Simulation summary

Within RPBE, Ag_2 cluster on the clean TiN(100) surface (prior to any reaction with the substrate) (remark: the same calculation in r2SCAN+rVV10 missed its lab check; the program warned about an electronic state) is found to have an energy of the heaped or upright form less the flat-lying form of 0.03 eV.
Within r²SCAN+rVV10, a supported Co_4 cluster on a single layer of WS$_{2}$ (prior to any reaction with the substrate) (remark: this method missed its lab check) is found to have an energy of the heaped or upright form less the flat-lying form of -0.70 eV.
Within GGA-PBEsol, Al4 cluster on Ag(111) (prior to any reaction with the substrate) (remark: the same calculation in r2SCAN+rVV10 missed its lab check) is found to have an energy of the heaped or upright form less the flat-lying form of 0.61 eV.
a cluster of 6 Pd atoms on the bare monoclinic HfO$_{2}$($\bar{1}$11) surface (prior to any reaction with the substrate) was studied in HSE06+D3(BJ)//r²SCAN+rVV10 (remark: the same calculation in r2SCAN+rVV10 missed its lab check; rests on an intact structure that is metastable against reacting with the surface), where its energy of the heaped or upright form less the flat-lying form equals -0.64 eV.
a 6-atom In cluster adsorbed on H-passivated Si(100)-2×1, one H bonded to every dimer atom (prior to any reaction with the substrate) was studied in r²SCAN+rVV10 (remark: this method missed its lab check; a larger cell may hold a lower, longer shape; rests on an intact structure that is metastable against reacting with the surface; the flat form isn't level), where its energy of the heaped or upright form less the flat-lying form equals -0.88 eV.
the α-Al$_{2}$O$_{3}$(0001)-supported Sn_6 cluster (bare support) (prior to any reaction with the substrate) was studied in r²SCAN+rVV10 (remark: this method missed its lab check; the flat form isn't level), where its energy of the heaped or upright form less the flat-lying form equals -0.44 eV.
Mo_6 cluster on the clean TaC(100) surface (prior to any reaction with the substrate) was studied in GGA-PBEsol (remark: the same calculation in r2SCAN+rVV10 missed its lab check; a larger cell may hold a lower, longer shape), where its energy of the heaped or upright form less the flat-lying form equals 1.01 eV.
a supported Co_2 cluster on the θ-TaN(0001) surface with a complete NH layer in the next N positions (prior to any reaction with the substrate) was studied in r²SCAN+rVV10 (remark: this method missed its lab check; rests on an intact structure that is metastable against reacting with the surface; the program warned about an electronic state; the slab's magnetism may be an artefact; an idealized termination), where its energy of the heaped or upright form less the flat-lying form equals -0.37 eV.
Within r²SCAN+rVV10, a supported Ir_4 cluster on a single layer of MoS$_{2}$ (prior to any reaction with the substrate) (remark: this method missed its lab check) is found to have an energy of the heaped or upright form less the flat-lying form of -0.87 eV.
Co_4 cluster on graphene (prior to any reaction with the substrate) was studied in rev-vdW-DF2 (remark: the same calculation in r2SCAN+rVV10 missed its lab check), where its energy of the heaped or upright form less the flat-lying form equals -1.00 eV.
Within GGA-PBEsol, Sn_2 cluster on low-cristobalite SiO$_{2}$(101) with 4.9 single silanol groups per square nanometre (prior to any reaction with the substrate) (remark: the same calculation in r2SCAN+rVV10 missed its lab check) is found to have an energy of the heaped or upright form less the flat-lying form of 0.01 eV.
Sb_3 cluster on the clean AlN(10$\bar{1}$0) surface (prior to any reaction with the substrate) was studied in r²SCAN+rVV10 (remark: this method missed its lab check), where its energy of the heaped or upright form less the flat-lying form equals 1.33 eV.
Nb_5/h-BN monolayer (prior to any reaction with the substrate) was studied in r²SCAN+rVV10 (remark: this method missed its lab check), where its energy of the heaped or upright form less the flat-lying form equals -0.73 eV.
Within HSE06+D3(BJ)//r²SCAN+rVV10, Co_6 cluster on the clean GaN(10$\bar{1}$0) surface (prior to any reaction with the substrate) (remark: the same calculation in r2SCAN+rVV10 missed its lab check; the program warned about an electronic state; the flat form isn't level) is found to have an energy of the heaped or upright form less the flat-lying form of -0.22 eV.
a 5-atom In cluster on monolayer WSe2 (unreacted with the surface) was studied in r²SCAN+rVV10 (remark: this method missed its lab check; a larger cell may hold a lower, longer shape), where its energy of the heaped or upright form less the flat-lying form equals 0.00 eV.
a 4-atom Mn cluster on Cu(111) (unreacted with the surface) was studied in RPBE (remark: the same calculation in r2SCAN+rVV10 missed its lab check), where its energy of the heaped or upright form less the flat-lying form equals 0.67 eV.
4-atom Ta cluster on clean W$_{2}$N(001) in the tetragonal β-Mo$_{2}$N structure type (prior to any reaction with the substrate) was studied in r²SCAN+rVV10 (remark: this method missed its lab check; rests on an intact structure that is metastable against reacting with the surface; the slab's magnetism may be an artefact; the surface is metastable, as it has a lower form), where its energy of the heaped or upright form less the flat-lying form equals 2.73 eV.
Co_6 cluster on the clean TiC(100) surface (prior to any reaction with the substrate) was studied in r²SCAN+rVV10 (remark: this method missed its lab check), where its energy of the heaped or upright form less the flat-lying form equals 0.40 eV.
Within r²SCAN+rVV10, Cu6 cluster on Rh(111) (prior to any reaction with the substrate) (remark: this method missed its lab check; the slab's magnetism may be an artefact) is found to have an energy of the heaped or upright form less the flat-lying form of 0.98 eV.
Ag3 cluster on W(110) (prior to any reaction with the substrate) was studied in r²SCAN+rVV10 (remark: this method missed its lab check; the heaped form may be barely stable, or a saddle), where its energy of the heaped or upright form less the flat-lying form equals 1.44 eV.
Within RPBE, W_6 cluster on the clean ZrN(100) surface (prior to any reaction with the substrate) (remark: the same calculation in r2SCAN+rVV10 missed its lab check; the program warned about an electronic state) is found to have an energy of the heaped or upright form less the flat-lying form of -1.30 eV.
W6 cluster on Ru(0001) (prior to any reaction with the substrate) was studied in RPBE (remark: the same calculation in r2SCAN+rVV10 missed its lab check; a larger cell may hold a lower, longer shape), where its energy of the heaped or upright form less the flat-lying form equals 0.83 eV.
a cluster of 4 Co atoms on the clean β-Mo$_{2}$N(001) surface (prior to any reaction with the substrate) was studied in RPBE (remark: the same calculation in r2SCAN+rVV10 missed its lab check; rests on an intact structure that is metastable against reacting with the surface), where its energy of the heaped or upright form less the flat-lying form equals 0.83 eV.
the Ru_3 cluster on a 1T-HfS$_{2}$ monolayer (prior to any reaction with the substrate) was studied in rev-vdW-DF2 (remark: the same calculation in r2SCAN+rVV10 missed its lab check; a much lower form may have been missed; rests on an intact structure that is metastable against reacting with the surface; the heaped form may be barely stable, or a saddle), where its energy of the heaped or upright form less the flat-lying form equals 4.53 eV.